Q: What does r2SCAN give for HB3O5 in Pca21?
A: The net magnetization is 0.00 μB/atom.

Q: What does r2SCAN give for NaTiO(AsO4) in P21/c?
A: The net magnetization is 0.00 μB/atom.

Task: estimate the PBE result for CaRh2Si2 in I4/mmm.
Answer: net magnetization 0.00 μB/atom

Q: What does r2SCAN+U+rVV10 give for Ca2Co3O8 in P-1 (remark: the magnetic order is undecided)?
A: The net magnetization is 0.08 μB/atom.